Computed values

r2SCAN predicts that Y2Ir12P7 (space group P-3, trigonal) has an imaginary part of the dielectric constant due to interband transitions at 0.5 eV of 48, an imaginary part of the dielectric constant due to interband transitions at 0.75 eV of 28, an imaginary part of the dielectric constant due to interband transitions at 1 eV of 22, an imaginary part of the dielectric constant due to interband transitions at 1.25 eV of 16, an imaginary part of the dielectric constant due to interband transitions at 1.5 eV of 15 and an imaginary part of the dielectric constant due to interband transitions at 2 eV of 15.
r2SCAN gives UPuN2 (space group R-3m, rhombohedral) an imaginary part of the dielectric constant due to interband transitions at 0.5 eV of 19, an imaginary part of the dielectric constant due to interband transitions at 0.75 eV of 23, an imaginary part of the dielectric constant due to interband transitions at 1 eV of 15, an imaginary part of the dielectric constant due to interband transitions at 1.25 eV of 19, an imaginary part of the dielectric constant due to interband transitions at 1.5 eV of 28 and an imaginary part of the dielectric constant due to interband transitions at 2 eV of 13.
r2SCAN gives CaRh3GaGe (space group P-6m2, hexagonal) an imaginary part of the dielectric constant due to interband transitions at 0.5 eV of 18, an imaginary part of the dielectric constant due to interband transitions at 0.75 eV of 36, an imaginary part of the dielectric constant due to interband transitions at 1 eV of 36, an imaginary part of the dielectric constant due to interband transitions at 1.25 eV of 20, an imaginary part of the dielectric constant due to interband transitions at 1.5 eV of 18 and an imaginary part of the dielectric constant due to interband transitions at 2 eV of 16.
r2SCAN predicts that Y3BS2 (space group Fddd, orthorhombic) has an imaginary part of the dielectric constant due to interband transitions at 3 eV of 5.5 and an imaginary part of the dielectric constant due to interband transitions at 5 eV of 6.1.
r2SCAN gives Y2ZnGa3 (space group P3m1, trigonal) an imaginary part of the dielectric constant due to interband transitions at 3 eV of 14 and an imaginary part of the dielectric constant due to interband transitions at 5 eV of 9.5.
r2SCAN gives Ca2Mg3Zn (space group R-3m, rhombohedral) an imaginary part of the dielectric constant due to interband transitions at 3 eV of 4.5 and an imaginary part of the dielectric constant due to interband transitions at 5 eV of 3.1.
r2SCAN predicts that Sc2InC (space group R-3m, rhombohedral) has an imaginary part of the dielectric constant due to interband transitions at 0.5 eV of 39, an imaginary part of the dielectric constant due to interband transitions at 0.75 eV of 32, an imaginary part of the dielectric constant due to interband transitions at 1 eV of 19, an imaginary part of the dielectric constant due to interband transitions at 1.25 eV of 18, an imaginary part of the dielectric constant due to interband transitions at 1.5 eV of 13 and an imaginary part of the dielectric constant due to interband transitions at 2 eV of 12.
r2SCAN gives LaIrPtGa5 (space group Imm2) an imaginary part of the dielectric constant due to interband transitions at 0.5 eV of 38, an imaginary part of the dielectric constant due to interband transitions at 0.75 eV of 40, an imaginary part of the dielectric constant due to interband transitions at 1 eV of 36, an imaginary part of the dielectric constant due to interband transitions at 1.25 eV of 29, an imaginary part of the dielectric constant due to interband transitions at 1.5 eV of 24 and an imaginary part of the dielectric constant due to interband transitions at 2 eV of 21.
r2SCAN gives Mg5CuAg6 (space group Immm, orthorhombic) an imaginary part of the dielectric constant due to interband transitions at 0.5 eV of 91, an imaginary part of the dielectric constant due to interband transitions at 0.75 eV of 32, an imaginary part of the dielectric constant due to interband transitions at 1 eV of 11, an imaginary part of the dielectric constant due to interband transitions at 1.25 eV of 5.7, an imaginary part of the dielectric constant due to interband transitions at 1.5 eV of 5.1 and an imaginary part of the dielectric constant due to interband transitions at 2 eV of 8.2.
r2SCAN gives Ni2AuSn (space group Pmmn) an imaginary part of the dielectric constant due to interband transitions at 3 eV of 13 and an imaginary part of the dielectric constant due to interband transitions at 5 eV of 13.
r2SCAN gives SrPtCd (space group Pnma, orthorhombic) an imaginary part of the dielectric constant due to interband transitions at 0.5 eV of 33, an imaginary part of the dielectric constant due to interband transitions at 0.75 eV of 39, an imaginary part of the dielectric constant due to interband transitions at 1 eV of 27, an imaginary part of the dielectric constant due to interband transitions at 1.25 eV of 24, an imaginary part of the dielectric constant due to interband transitions at 1.5 eV of 17 and an imaginary part of the dielectric constant due to interband transitions at 2 eV of 13.
r2SCAN predicts that Zr3NiRh2 (space group Cmmm, orthorhombic) has an imaginary part of the dielectric constant due to interband transitions at 3 eV of 14 and an imaginary part of the dielectric constant due to interband transitions at 5 eV of 12.
r2SCAN predicts that Pt3Ag7 (space group Amm2) has an imaginary part of the dielectric constant due to interband transitions at 3 eV of 9.9 and an imaginary part of the dielectric constant due to interband transitions at 5 eV of 4.4.
r2SCAN gives Mg5Pd2Zn (space group Pbam, orthorhombic) an imaginary part of the dielectric constant due to interband transitions at 0.5 eV of 120, an imaginary part of the dielectric constant due to interband transitions at 0.75 eV of 62, an imaginary part of the dielectric constant due to interband transitions at 1 eV of 37, an imaginary part of the dielectric constant due to interband transitions at 1.25 eV of 28, an imaginary part of the dielectric constant due to interband transitions at 1.5 eV of 18 and an imaginary part of the dielectric constant due to interband transitions at 2 eV of 13.
r2SCAN+rVV10 predicts that BaAu4SnSb2 (space group P4/mmm) has an imaginary part of the dielectric constant due to interband transitions at 3 eV of 11 and an imaginary part of the dielectric constant due to interband transitions at 5 eV of 5.6.
r2SCAN predicts that La2AuGe3 (space group C2/m, monoclinic) has an imaginary part of the dielectric constant due to interband transitions at 3 eV of 17 and an imaginary part of the dielectric constant due to interband transitions at 5 eV of 8.9.